DFT results

crystal; space group; method; volume [Å³ per atom]
Zr3Ta2Ir3N; P63/mcm; r²SCAN; 16.4